Computed values

formula, space group, theory, formation energy [eV/atom], experiment
Al2BiS4, #126, r²SCAN+rVV10, -1.03, -
O4Se2Zn, #5, r²SCAN+rVV10, -0.90, -
Zr3TiO8, P1, DFT (r2SCAN), -3.62, -
FIN2Sr4, #166, DFT (r2SCAN), -1.67, -
PSr, #189, r²SCAN+rVV10, -1.26, -
Li3Cu2P2, P3m1, DFT (r2SCAN), -0.54, -
CaY2Co2, R-3m, DFT (PBEsol), -0.15, -
AsP7, Cm, rev-vdW-DF2, 0.02, -
Cu3Ho5Ru2, #166, DFT (r2SCAN), -0.36, -
I4K2Te, #123, DFT (r2SCAN), -1.01, -
Sr2GaNbO6, I4/m, r²SCAN+rVV10, -3.05, -
Cl2OSe, #62, r²SCAN+D4, -0.58, -
H4Na4Rh, #87, r²SCAN+rVV10, -0.25, -
AuCuSn2, #164, DFT (r2SCAN), -0.08, -
BaGaSn, #156, r²SCAN+rVV10, -0.68, -
Ba2CuPt, #194, DFT (PBEsol), -0.41, -
GaSSr2Zn, #160, DFT (r2SCAN), -1.19, -
MoGeSi, P4/nmm, DFT (r2SCAN), -0.31, -
I5La4Pb, #12, r²SCAN+rVV10, -1.43, -
H5Na2Pd, #123, DFT (r2SCAN), -0.26, -
KSi4(SeH)3Se7, P-1, r²SCAN+rVV10, -0.47, -
Li2NiP2, #71, DFT (r2SCAN), -0.58, -
LaN, R3m, r²SCAN+rVV10, -1.59, "LaN (NaCl type, Fm-3m): formation enthalpy -72 kcal/mol"
AsGeSb, #62, DFT (r2SCAN), 0.00, -
Pb2SeTe, #166, HSE06+D3, -0.52, -
BaN2, #152, DFT (r2SCAN), -0.67, BaN2 (C2/c): formation enthalpy -41 kcal/mol (298 K)
Al5Ca5H2Si3, #160, DFT (r2SCAN), -0.41, -
HfOsP, #189, DFT (r2SCAN), -0.95, -
Cs2F5Lu, #38, PBE0, -3.52, -
PbPt2Y, #194, DFT (r2SCAN), -0.86, -
AgNbO3, #161, r²SCAN+rVV10, -2.12, -
CuLi8N3, #191, r²SCAN+rVV10, -0.42, -